Computed values

* ZrO2 in non-crystalline form, reaction Zr-O + HBr → Zr-Br + H-O of one molecule with one Zr-O bond, one representative bond, d(Zr–O) = 2.18 Å, forming ∠Zr–O–Zr = 102° and 103°, attacked Zr bound to 7 O, leaving O to 3 Zr: r²SCAN on r²SCAN+rVV10 geometries (remark: barely checked against measurements; a learned potential made the glass; other bonds change too; probably about 0.2 eV too low, to judge by coupled cluster on molecules; the search is unsure in glasses with a metal; the attacked bond doesn't fully break) energy of the activated complex relative to the free gas and the bare glass 4.69 eV, activation energy E_a from the lowest-energy pre-reaction state at the bond 0.15 eV
* iridium (100) surface, bare before adsorption, with 13.6 × 10¹⁴ S atoms/cm² adsorbed, reaction 1/2 S2(g) → S(surface), in-plane supercell area: 1.18 nm2: RPBE//r²SCAN+rVV10 (remark: r2SCAN+rVV10 missed its lab check; a rebuilt layer, which a real surface needn't reach) cumulative average reaction energy up to this coverage, starting from zero -1.36 eV, ΔE_r averaged over the coverage interval starting at 10.2 nm⁻² and ending at this coverage 0.10 eV
* cyclo[C(CHCO)CHCHCHCH](ads) on Rh(100): optB88-vdW//rev-vdW-DF2 (remark: the same calculation in rev-vdW-DF2 missed its lab check) formation energy w.r.t. H2O(g) + CH4(g) + H2(g) 5.82 eV
* α-cristobalite SiO2(101) with a single-silanol surface concentration of 4.9 × 10¹⁴ cm⁻², reaction Zr-O-H* + LaCp3 → Zr-O-La(C5H5)2* + CpH (next cycle's ligand exchange; following O-H* + ZrCl4 → O-ZrCl3* + HCl and then O-ZrCl3* + H2O → O-ZrCl2(OH)* + HCl and then O-ZrCl2(OH)* + H2O → O-ZrCl(OH)2* + HCl and then O-ZrCl(OH)2* + H2O → O-Zr(OH)3* + HCl; the grafted Zr is bonded to one O and one OH of the surface), computational cell spanning 1.63 nm^2: rev-vdW-DF2//r²SCAN+rVV10 (remark: r2SCAN+rVV10 missed its lab check on barriers) energy barrier relative to the adsorbed reactants 0.56 eV, ΔE_TS (vs. separated reactants) -0.76 eV, reverse barrier height measured from the adsorbed product state 0.56 eV, overall kinetic barrier (largest E_later − E_earlier over all pairs of states, counting desorption) 0.79 eV
* dimerized Si(100) (2×1) fully covered by OH/H pairs, one per dimer, with the OH groups in line along one side of the row, C atom (in COS; bonded to O and S, and to Si of the surface) of reacted COS (inserted into a surface Si-Si bond), at a coverage of 0.85/nm²: r²SCAN on r²SCAN+rVV10 geometries (remark: the surface is metastable, as it has a lower form; other products may be lower) ground-state partial charge on C from Bader analysis -0.35 e
* hexagonal niobium nitride in P-6m2, vacancy-mediated In diffusion, substituting for N, as a complex with a vacant N site: r2SCAN (remark: not checked against measurements) solute–vacancy binding energy (positive = attractive) 0.71 eV
* pristine Au(111), ordered monolayer of the alkyne C14H26 (R-C≡CH → RCC* + ½ H2, R = dodecyl): BEEF-vdW on rev-vdW-DF2 geometries (remark: this kind of calculation missed its lab check; without the herringbone reconstruction) surface density that minimises the energy per adsorbed molecule (3.92, 4.58 and 5.49 compared) 5.49 molecules/nm²
* cleavage of the Ga–O bond by H2O2 (O–O bond retained) in water for the Ga(OH)2(H2O)-OGa(OH)2(H2O) cluster model of Ga2O3, 3 additional explicit water molecules, 1 M etchant, pathway in which the metal first binds the incoming group: ωB97M-V/SMD//B3LYP-D4 (remark: this method missed its lab check; includes the metal's uptake of water; the metal may hold too few waters; forms with a further bridge, which can be much lower, were left out) relative electronic energy of IM1 with the bond uncleaved and a new non-water group on the metal center (separated reactants as zero) -84.4 kJ/mol